Calculated properties

At the r²SCAN+rVV10+SOC level, Pb substituting for Al in PdAl2 (Fm-3m) (1 in 32) (remark: doubtful) shows an electronic density of states near the Fermi level (within about 0.4 eV) of 0.318 states/eV per atom.
At the PET-OMAD-S (machine-learned potential) level, ZrW₂MoSe₅S₃ (Pm) (remark: doubtful: it includes the strain energy of another functional's geometry) shows an energy of mixing ΔE_mix (reference states: ZrW₂MoS₈ and ZrW₂MoSe₈, both in space group Pmm2) of 4.401 meV atom⁻¹.
According to DFT-HSE06, Ca₃Bi₃As₂PSe₂S (P1) has a calculated E_gap of 1.43 eV.
At the MACE-MPA-0 (machine-learned potential) level, W₂Pt₄Ni₃ (C2/m) shows a volume of 14.1 Å³/atom.
According to PBEsol+DMFT, the (0001) surface of Fe6Ga (R-3m) (11.4 Å film) has a largest long-lived d-shell local moment in the paramagnetic state of 2.726 μB and a largest unscreened (instantaneous) d-shell local moment of 2.867 μB.
According to DFT-HSE06, a (100) slab of Zr₂AgAl₂ (P4/mbm) (16.6-Å-thick slab) has an electronic density of states near the Fermi level (within about 0.2 eV) of 0.362 states/eV per atom.
At the HISS+SOC level, a (111)-oriented slab of ordered Mg₂Si₀.₂₅Sn₀.₇₅ (about 12 Å thick, with mercury in place of the outermost magnesium) shows an electron affinity χ of 4.07 eV.
According to DFT-PBEsol, a (110) slab of AuAg₈ (I4/mmm) (12.2-Å-thick slab) has an electronic density of states near the Fermi level (within about 0.2 eV) of 0.309 states/eV per atom.
At the DFT-r2SCAN level, a (112̄0) slab of K₄BeP₂ (R3̄m) (5.5-Å-thick slab) shows an electron affinity χ of 1.05 eV.
At the DFT-PBEsol level, Fr2KYBr6 (Fm-3m) shows a conduction-band effective mass of 0.33 m_0.
According to mBJ, thortveitite-type Zn₂V₂O₇ has a calculated E_gap of 2.68 eV.
According to HSEsol, the neutral point defect V_Mg in Ca₃Mg₄Ge₄ (C2/m) (33-site supercell) has an electronic density of states near the Fermi level (within about 0.4 eV) of 0.175 states/eV per atom.
At the rVV10 level, Li2ReBr6 (P-31m) (remark: not the ground state) shows a lowest optical phonon frequency at Γ (imaginary shown as negative) of 56.28 cm^-1.
At the MACE-MPA-0 (machine-learned potential) level, a (100) slab of LaNi₂BiSb (P4/nmm) (9.1-Å-thick slab) shows a surface energy of 0.67 J m⁻².
According to HISS+SOC, a (101̄1) slab of SrCa₈Bi₆ (R3̄) (14.8-Å-thick slab) has an ionisation energy of 3.49 eV.
According to DFT-HSE06, the neutral point defect V_Au in CoAuAgSn₂ (P3m1) (30-atom simulation cell, with respect to the elemental phases) (remark: doubtful: it includes the strain energy of another functional's geometry) has an energy of formation of 0.10 eV.
According to HISS, the point defect Zn_Pd in Pd₂P (Fm3̄m) (1/16 substitution) has an electronic density of states near the Fermi level (within about 0.4 eV) of 0.408 states/eV per atom.
According to HISS, a (010) slab of Sr₃Al₂Ge₂ (Immm) (12.0-Å-thick slab) (remark: doubtful: it includes the strain energy of another functional's geometry) has a surface energy of 0.87 J m⁻².
At the DFT-r2SCAN level, substitutional vanadium on the strontium site in Sr₂CuO₃ (Immm) (1/10 substitution) shows an average bond length at the dopant site (7 nearest neighbors) of 2.293 Å and a change in cell volume per atom of 2.742 %.
According to WC, a (110) slab of ordered Cd₀.₅Zn₀.₅O (Cmc2₁) (9.1-Å-thick slab) (remark: doubtful: the cells may differ in a second way, such as a distortion that only some of them made, so their differences needn't come from the stated change) has an electron affinity χ of 4.74 eV.
According to PET-MAD-S 1.6 (machine-learned potential), the point defect Ga_Ge in Y₂CdGe₂ (P4/mbm) (1/12 substitution) has a substitution energy of 0.23 eV.
At the DFT (LDA) level, a sheet of Hf2Zr2SnS10 (C2/m) (2 layers) shows an ionisation energy of 6.54 eV.
According to DFT-r2SCAN, a neutral Ge vacancy (site 3 of 5) in Si8CGe7 (Pmm2) (32-atom cell) has an average nearest-neighbor outward relaxation at the defect site of -0.247 Å and a greatest distance moved by any host atom of 0.426 Å.
According to DFT-PBEsol, Au2ZnAl2 (Pmmn) has a bulk modulus K of 120 GPa.